compound	symmetry	system	theory	remark	result
2H-MoS2 (P63/mmc) with Ta on 4.17% of the Mo sites (7.7×10²⁰ cm⁻³)	-	bulk layered crystal, periodic array of neutral dopants, at the undoped r2SCAN+rVV10 lattice, no spin-orbit coupling	r²SCAN on r²SCAN+rVV10 geometries	not checked against measurements	calculated Eg (undoped host) 1.030 eV
gaseous Co(dmap)3	-	dmap: 1-dimethylamino-2-propoxo	PBE0-D3(BJ)	a ground state's spin is unsure	dipole moment μ 2.60 D; HOMO energy level -5.52 eV; calculated HOMO-LUMO energy gap 3.80 eV; ZPE 1365.9 kJ mol⁻¹; standard molar entropy S°_m(298 K) 720 J/(mol K); harmonic wavenumber of the strongest infrared band 2933 1/cm
β-Si3N4(0001) covered with NH2 (6.0 nm⁻²) and NH (6.0 nm⁻²)	-	band of the antisymmetric N-H stretch of NH2 bonded to Si (2 modes per cell) at the reacting site after the step N-MoF5* + NH3 → N-MoF4(NH2)* + HF (earlier: MoF6 binds at N-H and loses F as HF; one surface proton had also moved), 1.5 nm² surface cell	r²SCAN+rVV10	the product may have lower forms	avg. bond length (stretching bonds) 1.011 Å; Cartesian force constant of the bonded pair projected onto the bond axis 42.0 eV/Å²
acid hydrolysis of the B-O bond in B(OH)2-OSi(OH)3 (a borosilicate glass cluster model) with H3O⁺ in aqueous solution	-	no further explicit waters, etchant at 1 mol/L, associative path	r²SCAN-D4/SMD//B3LYP-D4	this method missed its lab check; the change with temperature is unreliable; with so few waters the separated reactants lie too high, so the etchant seems too reactive	base-10 logarithm of the per-bond Eyring rate in s⁻¹ at 80 °C and an etchant concentration of 1 mol L⁻¹ 0.5; base-10 logarithm of the per-bond Eyring rate in s⁻¹ at 160 °C and an etchant concentration of 1 mol L⁻¹ 2.8
CsCl-type NiAl Σ3 (111)[1-10] symmetric tilt boundary with Cl replacing Al	-	segregant areal density 7.04 nm^-2	r²SCAN + Landauer transport	this method missed its lab check on pure metals' clean boundaries; the solute changed the boundary's structure; the solute may have parted the grains; may not be converged	added area-specific resistance vs. the undoped boundary 5.34 fΩ m²; resistance–area product (RA) 6.04 fΩ m²; mean electron reflection probability 86.7 %; area-normalized Landauer conductance 0.1436 ×10¹⁵ S/m²
InGaZnO4	#10	substitutional Se impurity at the O site (SeO), ordered cation arrangement, most stable geometry at each charge q	r2SCAN	not checked against measurements	P_min (q = 0), lowest principal value of the elastic dipole tensor Pij (P > 0 for expansion) 15.5 eV; middle principal value of the elastic dipole tensor Pij at q = 0 (positive = expands the crystal) 16.3 eV; maximum eigenvalue of the elastic dipole tensor Pij for q = 0 (positive = expansive) 24.5 eV
GaN (wurtzite), Mg content 16.7% and Si content 16.7% of cation sites	-	cell and ions relaxed to zero stress, single Ga32Mg8Si8N48 SQS cell	HSE06	this method missed its lab check	calculated VBM–CBM gap (counting any defect levels) 3.01 eV
5-atom Au cluster on bare distorted cubic TaN(100)	-	most stable structure located, not reacted with the substrate	PBEsol	the same calculation in r2SCAN+rVV10 missed its lab check; the thin slab's layers came apart, and that gain counts as binding; a larger cell may hold a lower, longer shape; a soft, vacancy-free slab, unlike the real crystal	Eb/n relative to isolated adatoms (positive = attractive) 0.33 eV; adatom detachment energy (one atom, final state an isolated adatom) 0.58 eV; energy per atom above the bulk-metal reference 0.34 eV; energy released per atom on forming the adsorbed cluster from free gas-phase atoms (positive if exothermic) 3.40 eV; fragmentation energy into adsorbed clusters of 3 and 2 atoms 0.64 eV
AlN (wurtzite), Ca content 16.7% and Ti content 16.7% of cation sites	-	(0001) growth plane, +1% biaxial strain, disorder represented by a single quasi-random Al32Ca8Ti8N48 supercell	PBEsol	not checked against measurements	open-circuit longitudinal sound velocity along the c axis 8.37 km/s
W(110) with 5.3 Cl per nm² on its terrace	-	etch step *WCl3 + *Cl → WCl4(g) (the W is an adatom, and takes Cl from the terrace), 1.13 nm² cell	transition-state theory on rev-vdW-DF2//r²SCAN+rVV10	not checked against measurements; the products lie above the transition state	common logarithm of k in s⁻¹ from the starting state of the path, 25 °C 1.9; common logarithm of k in s⁻¹ from the starting state of the path, 250 °C 6.4; common logarithm of k in s⁻¹ from the starting state of the path, 600 °C 8.9
bare Ru(0001)	-	N atom (bonded to 2 C and Ta, and to Ru of the surface; one of 3 alike) of intact adsorbed Ta(NMe2)5, coverage 0.99 per nm²	PBEsol ΔSCF on r²SCAN+rVV10 geometries	not checked against measurements; at best metastable, as a reacted form is lower	core-level N 1s binding-energy shift (relative to N bonded to 2 C and Ta in gaseous Ta(NMe2)5, 1.45, 1.45 and 2.04 Å from its heavy neighbours, after adding the adsorbate-free surface's work function) 0.72 eV
polar orthorhombic (Pca21) HfO2 with Sn on 3.12% of the cation sites and uncompensated vacancies on 1.56% of the O sites	-	stress-free, one quasi-random Hf31SnO63 cell, lowest unconstrained path found for polarization reversal in 32 formula units	PBEsol	not checked against measurements; the path passes a structure below both polar states; the saddle is unconfirmed; a path that begins at a vacancy wasn't tried	polarization switching barrier 57.3 meV per formula unit
Si + Mn system (two neutral atoms in free space)	-	ΔE = E_pair − ΣE_atom, lowest electronic state identified	scalar-relativistic PBE0	not checked against measurements	E_int at R = 1 Å 60.73 eV; E_int at R = 1.1 Å 38.04 eV; E_int at R = 1.2 Å 24.42 eV; E_int at R = 1.3 Å 15.49 eV; E_int at R = 1.4 Å 9.655 eV; E_int at R = 1.5 Å 5.787 eV
MeOH adsorbed on bare RuO2(110)	-	coverage 0.85 per nm², intact	rev-vdW-DF2	-	shortest interfacial O-Ru bond, adsorbate O to substrate Ru 2.14 Å
amorphous Ga-Zn oxide (Ga:Zn = 1:2)	-	Zn atom (neighbours O at 1.88, 1.95, 2.00 and 2.02 Å; nearest metal Ga at 2.56 Å; 3.62 Å from the defect) at an O vacancy holding one H (charge 0; as H on metal; the missing O was bonded to 1 Ga and 2 Zn; nearest metals Zn at 1.4 Å, Zn at 2.0 Å, Ga at 2.6 Å, Ga at 3.2 Å and Zn at 3.5 Å)	r2SCAN	a learned potential made the glass; this form is never the stable one in HSE06	s-projected atomic spin population (PAW sphere) -0.002 electrons; p spin population ρp inside the atom's PAW sphere -0.002 electrons; net spin of d character in the atom's projector augmented-wave sphere 0.001 electrons
AlN (wurtzite), Ca content 8.33% and Zr content 8.33% of cation sites	-	cell and ions relaxed to zero stress, single Al40Ca4Zr4N48 SQS cell	PBEsol	not checked against measurements	lattice parameter a 3.213 Å; unit-cell parameter c 5.047 Å